First-principles data

formula & space group & functional & remark & result \\
\hline
ZrNi6Ge6 & #191 & MACE-MPA-0 (machine-learned potential) & without LO-TO splitting & highest optical phonon frequency at Γ 321 1/cm \\
Sc5Co4Si & #123 & DFT-HSE06 & - & net spin moment 0.20 Bohr magnetons per atom \\
Ti2Sn2SSe7 & #156 & rev-vdW-DF2 & - & N(E) within ~0.4 eV of E_F 0.588 states/eV per atom \\
RuCo3Ni3 & #160 & DFT-r2SCAN & - & average volume per atom 11.3 Å³/atom \\